Compound & Space group & Method & Result \\
\hline
triclinic Re3TlS4Cl2 & #2 & r²SCAN+rVV10 & elastic constant (C45) 1.4 GPa; elastic constant (C46) 0.3 GPa; elastic constant (C56) -1.2 GPa \\
monoclinic Ni2CuF6 & #12 & r²SCAN+U & density 4.81 g/cm³ \\
Rb2NpO3 & Cmc21 & r2SCAN & sizes of spin moments (with spin-orbit coupling, Np) 2.18 μB; net spin moment (with spin-orbit coupling) 2.88 μB per formula unit \\
Pd3CuGa & Cmcm & r2SCAN & bulk modulus 174 GPa \\